Computed values

[harmonic transition-state theory on r2SCAN+rVV10//rev-vdW-DF2] surface reaction NH_ad → H_ad + N_ad on Rh(211) in the presence of 9.4 coadsorbed NH per nm², A = 1.07 nm² (remark: the same calculation in rev-vdW-DF2 missed its lab check on clean surfaces' barriers; the slab's lower magnetic state isn't used): log10 of the rate constant of the forward reaction in s⁻¹ at 200 °C = 6.8, log10 of the rate constant of the forward reaction in s⁻¹ at 300 °C = 7.9, log10 of the rate constant of the forward reaction in s⁻¹ at 400 °C = 8.6